Computed values

Task: estimate the DFT (PBEsol) result for InAl3PSb3 (R3m) (remark: doubtful: the gap is so narrow that the bands may be inverted).
Answer: electron effective mass m* 0.07 m_e

Q: What does DFT (r2SCAN) give for MgPb₄TeS₃Se (Cm, monoclinic)?
A: The electron effective mass m* is 0.24 m_e.

Q: What does r2SCAN+D3(BJ) give for Bi2Sb2S2TeSe3 (Cm)?
A: The electron effective mass m* is 0.39 m_e.

Q: What does DFT (LDA) give for B₅As₂Sb₃ (Imm2, orthorhombic)?
A: The electron effective mass m* is 0.29 m_e.

Q: What does hybrid DFT (HSE06) give for KSnAlF6 (P1) (remark: doubtful)?
A: The electron effective mass m* is 0.72 m_e.

Task: estimate the DFT (PBEsol) result for Ca₃Ta₂O₈ (C2/m, monoclinic) (remark: doubtful: two programs disagree under PBEsol).
Answer: electron effective mass m* 0.49 m_e

Q: What does DFT (PBEsol) give for In₂GaAl₂N₅ (Imm2, orthorhombic)?
A: The electron effective mass m* is 0.15 m_e.

Task: estimate the mTASK result for LiTaPtZn (F-43m).
Answer: electron effective mass m* 0.32 m_e